Simulation summary

α-cristobalite SiO2 (101) with silanol number α_OH = 4.9 nm⁻² (single silanols), surface O atom (bonded to H and Si, and to Hf of the adsorbate; 0.1 Å above the adsorbate-free surface's top heavy atom) beside the adsorbed product of the step B-O-H* + HfCl4 → B-O-HfCl3* + HCl (earlier: BCl3 binds at O-H and loses Cl as HCl, then H2O replaces the grafted group's Cl with OH, releasing HCl (twice)), coverage = 0.61/nm2; HSE06 ΔSCF on r²SCAN+rVV10 geometries (remark: its lab check passed, but had no case like this; the product may have lower forms); O 1s XPS binding energy referred to the vacuum level of the surface before adsorption and calibrated to a single measured peak: 539.13 eV; O 1s binding energy shift relative to the substrate peak: 1.17 eV
amorphous Al2O3 with 7.2 OH per nm², surface O atom (bonded to H and Al, and to Hf of the adsorbate; 0.1 Å below the adsorbate-free surface's top heavy atom) beside the adsorbed product of the step O-H* + HfCl4 → O-HfCl3* + HCl, coverage 0.90 per nm²; PBEsol ΔSCF on r²SCAN+rVV10 geometries (remark: its lab check passed, but had no case like this; one small patch, and a learned potential made the glass; the surface is metastable, as it has a lower form; the product may have lower forms); O 1s XPS binding energy referred to the vacuum level of the surface before adsorption and calibrated to a single measured peak: 538.00 eV; O 1s binding energy shift relative to the substrate peak: 1.95 eV
hydroxylated monoclinic HfO2(-111), with 2.3 terminal OH and 2.3 bridging OH per nm², surface O atom (bonded to 3 Hf, and to Si of the adsorbate; 1.0 Å below the adsorbate-free surface's top heavy atom) beside intact adsorbed Si2Cl6, coverage 0.76 per nm²; HSE06 ΔSCF on r²SCAN+rVV10 geometries (remark: its lab check passed, but had no case like this; partly dissociated, with a bond stretched by over 18%; at best metastable, as a reacted form is lower); O 1s XPS binding energy referred to the vacuum level of the surface before adsorption and calibrated to a single measured peak: 536.06 eV; O 1s binding energy shift relative to the substrate peak: 0.86 eV
Ru(0001) surface with a monolayer of hydrogen adsorbed at fcc hollow sites, O atom (in CH3O; bonded to C, and to 3 Ru of the surface) of reacted HCHO (turned into CH3O (with H from the slab, on Ru)), coverage = 0.99/nm2; PBEsol ΔSCF on r²SCAN+rVV10 geometries (remark: other products may be lower); O 1s core-level binding energy relative to E_F (calibrated against one experimental peak): 531.66 eV
hydroxylated monoclinic ZrO2(-111) surface (4.5 bridging OH/nm²), surface O atom (bonded to Zr, and to Zr of the adsorbate; accepting an H bond from O; 0.4 Å above the adsorbate-free surface's top heavy atom) beside the adsorbed product of the step O-Zr(NMe2)3* + O3 → O-Zr(NMe2)2(NMeCH2-OOOH)* (earlier: Zr(NMe2)4 binds at O-H and loses NMe2 as HNMe2), coverage = 0.75/nm2; PBEsol ΔSCF on r²SCAN+rVV10 geometries (remark: its lab check passed, but had no case like this; the product may have lower forms); O 1s XPS binding energy referred to the vacuum level of the surface before adsorption and calibrated to a single measured peak: 534.60 eV; O 1s binding energy shift relative to the substrate peak: -0.23 eV
gaseous isopropoxodimethylaluminium (AlMe2(OiPr)), O atom (bonded to C and Al), isolated, in vacuum; r²SCAN ΔSCF on r²SCAN+rVV10 geometries (remark: its lab check passed, but lacked some of these elements); O 1s BE (vs. E_vac, one-point calibration to experiment): 536.80 eV; O 1s chemical shift referenced to the oxygen atom bonded to 2 H in the free H2O molecule: -3.10 eV; initial-state term of ΔE_B(O 1s) relative to O attached to 2 H in H2O gas: -1.00 eV; O 1s core-level shift minus its initial-state part, relative to O bonded to 2 H in gas-phase H2O: -2.10 eV
InGaZnO4 (amorphous, 6.9 surface OH per nm²), surface O atom (bonded to Ga, and to Ta of the adsorbate; 1.0 Å below the adsorbate-free surface's top heavy atom) beside reacted TaCl5 (split into Cl4Ta (on In and O) and Cl (on Ga)), coverage = 0.86/nm2; HSE06 ΔSCF on r²SCAN+rVV10 geometries (remark: its lab check passed, but had no case like this; one small patch, and a learned potential made the glass; the surface is metastable, as it has a lower form; other products may be lower); O 1s XPS binding energy referred to the vacuum level of the surface before adsorption and calibrated to a single measured peak: 535.36 eV; O 1s binding energy shift relative to the substrate peak: 0.83 eV